Computed values

| formula | symmetry | case | method | result |
|---|---|---|---|---|
| UIr3 (111) | Pm-3m | 9.2 Å slab | DFT (PBEsol) | electronic DOS in a window of about ±0.2 eV centered on the Fermi energy 1.332 states/eV per atom |
| cesium strontium bromide (CsSrBr3) | R3c | (11-20) surface plane, 4.2 Å slab | HSE06 hybrid DFT | calculated minimum direct band gap 5.000 eV |
| SrLaPt2P2 | P-3m1 | - | MS-B86bl | electronic DOS in a window of about ±0.2 eV centered on the Fermi energy 0.210 states/eV per atom |
| Ti2Co3Ge (10-10) | P6_3/mmc | 12.5 Å slab | r2SCAN meta-GGA | surface energy per unit area 2.77 J/m^2 |